DFT results

Re grown pseudomorphically on Au(110); r2SCAN+rVV10 (remark: this method missed its lab check on wetting; includes a change of the substrate itself; a form with a torn or sheared substrate is lower); energy change per atom on transferring metal from its unstrained bulk to monolayer 1 (negative when it wets): 3.19 eV; differential formation energy per atom of monolayer 2 (reference: unstrained bulk metal): -0.35 eV; first-monolayer wetting energy per unit area relative to the bulk metal (negative = wetting): 4.30 J/m2; Eb(1 ML) = (E_slab + N E_atom − EML/slab)/N: 4.77 eV; E_buried − E_overlayer per film atom, for the first monolayer under the top substrate layer: -0.88 eV
amorphous InGaZnO_x (In/Ga/Zn molar ratio 1/1/4), O atom (neighbours Zn at 1.92 Å (which has 4 O), Zn at 1.96 Å (4 O), Zn at 1.97 Å (4 O), Zn at 2.03 Å (4 O)), defect-free, quenched sample 4, 1 eV broadening, energy scale calibrated to ZnO's measured peak; r2SCAN with half a core hole (remark: such values missed their lab check; a learned potential made the glass); O K-edge XANES onset energy at σ = 0.25 Mb: 532.30 eV; centre of gravity of the oxygen K-edge X-ray absorption spectrum over 528–548 eV: 539.05 eV; O K-edge absorption peak energy (single peak): 537.0 eV
intermediate in the aqueous cleavage of the Si-O bond of Si(OH)2F-OSiH3 (a cluster model of SiO2) by OH⁻ with N(CH3)4⁺, 3 further explicit waters, etchant at 1 mol/L, its parts already together, associative path; at this point: adduct; B3LYP-D4/C-PCM; silicon–oxygen separation along the bond to the leaving group: 1.740 Å
Sn_Al at the 180° (11-20) domain wall in wurtzite AlN, the armchair inversion boundary, charge +1, one defect per 107 Å² of wall; r2SCAN on r2SCAN+rVV10 geometries (remark: not checked against measurements; uncorrected for its images' field, which can attract the wall); binding energy of the defect to the domain wall, positive for attraction: 0.000 eV; abs(E_domain 1 − E_domain 2) of the defect: 0.000 eV
a-InGaZnO4 (cooling rate 3 K/ps), O atom (bonded to 2 In and 2 Ga; 3.08 Å from the defect) at an O vacancy (charge 0; the missing O was bonded to 3 In; nearest metals In at 1.9 Å, In at 2.0 Å, In at 2.1 Å, Zn at 2.9 Å and Ga at 3.4 Å); r2SCAN (remark: not checked against measurements; a learned potential made the glass; with the core hole its sign may differ); initial-state ΔBE(O 1s) vs. the O mean in the defect-free film: 0.52 eV; O 1s BE shift (initial state only, same atom, defective minus pristine): 0.03 eV
vacancy of Se beside a vacancy of Se across the layer in free-standing monolayer 2H-WSe2; r2SCAN+rVV10 (remark: such values missed their lab check); acceptor ionization energy (0/1-): 1.46 eV; (0/1-) level's depth below the conduction band minimum: 0.24 eV; Fermi-level position of the 0/-1 charge-state transition, with the vacuum level as zero: -3.89 eV; (1-/2-) level relative to the valence band maximum: 2.28 eV; (1-/2-) level's depth below the conduction band minimum: -0.58 eV; Fermi-level position of the -1/-2 charge-state transition, with the vacuum level as zero: -3.06 eV
B2 Lu1 Rh3 (space group P6/mmm); RPBE (remark: not checked against measurements); (ħω_p,a)²: 6.95 eV²; c-axis Drude plasma energy squared: 54.4 eV²
loss of one H atom from adsorbed CH2N to the Al/Sc-terminated Al3Sc(111) surface, leaving HCN* and H*; harmonic transition-state theory on optB88-vdW//rev-vdW-DF2 (remark: the same calculation in rev-vdW-DF2 missed its lab check on barriers); base-10 logarithm of the forward reaction rate constant in s⁻¹ at 200 °C: 3.3; base-10 logarithm of the forward reaction rate constant in s⁻¹ at 300 °C: 4.9; base-10 logarithm of the forward reaction rate constant in s⁻¹ at 400 °C: 6.1; log10(k_rev/s⁻¹) at 300 °C, per site at unit coverages: 5.8
H-covered Si(001)-2×1, band of the bend of GeH bonded to B, Ge and two Si (2 modes per cell) at the reacting site after the step BH3(g) + H* → BH2* + H2(g) (at a surface Ge atom next to Ge), 2.4 nm² cell; rev-vdW-DF2 (remark: the product may have lower forms); intensity-weighted average harmonic wavenumber: 524 cm-1
0.25 ML O(fcc)/Ir(111)-(2×2), C atom (in C5H5; bonded to H and 2 C, and to Ir of the surface; one of 5 alike) of the adsorbed product of the step RuCp2 → Ru(C5H5)* + C5H5*, coverage 0.98 per nm²; RPBE ΔSCF on r2SCAN+rVV10 geometries (remark: its lab check passed, but had no case like this; the product may have lower forms); carbon 1s electron binding energy below the Fermi level after calibration against a single experimental peak: 284.13 eV
a-In2O3, O atom (bonded to 4 In at 2.18 to 2.34 Å), defect-free, quenched sample 3; r2SCAN with semicore states (remark: such values missed their lab check; a learned potential made the glass); C_Q(¹⁷O): 1.97 MHz
Ga1 N1, gold interstitial (Au_i); r2SCAN; distance between Au and its nearest neighbor N in the +1 charge state: 1.96 Å; distance between Au and its nearest neighbor N in the 0 charge state: 1.99 Å
peroxide defect formed by hole self-trapping (charge state +2) in amorphous In-Ga-Zn-O (In:Ga:Zn = 3:1:2), on atoms within a few Å of an O site at the top of the valence band, originally bonded to Ga at 1.97 Å, Zn at 1.97 Å, Zn at 2.01 Å, Zn at 2.03 Å; r2SCAN (remark: a learned potential made the glass; not checked against measurements, and a related check on crystals missed; one site in one model; the holes would rather be in the valence band); (2+/0) level's depth below the conduction band minimum: 1.25 eV; (2+/0) level relative to the valence band maximum: -0.11 eV
4H-SiC (space group P63mc), carbon vacancy defect paired with a phosphorus-on-carbon substitution (v_C–P_C), 4H polytype, charge 0, spin 1/2, on the hexagonal site of C and the quasi-cubic site of C, about Cs symmetry, nucleus: Si with 3 C at 1.90 to 1.92 Å, with the most spin, mean of 2 alike; HSE06 (remark: this charge is never the stable one); Voronoi spin population of the atom: 0.228 electrons; integrated s spin density inside the atomic PAW sphere: 0.030 electrons; local p-channel spin population (PAW-sphere projection): 0.083 electrons; d contribution to the site's PAW-sphere spin magnetisation: 0.004 electrons
free pair of neutral silicon and ruthenium atoms, lowest electronic state found, spin-unrestricted; scalar-relativistic r2SCAN; net number of unpaired spins at a separation of 1.1 Å: 0.00; net number of unpaired spins at a separation of 1.2 Å: 0.00; net number of unpaired spins at a separation of 1.3 Å: 0.00; net number of unpaired spins at a separation of 1.4 Å: 0.00; net number of unpaired spins at a separation of 1.5 Å: 2; net number of unpaired spins at a separation of 1.6 Å: 2
gas-phase dissociation AlH3(NHMe2) → AlH2(NHMe2) + H; PBE0-D3(BJ)//ωB97X-D3(BJ) (remark: not checked against measurements); BDE(0 K): 3.53 eV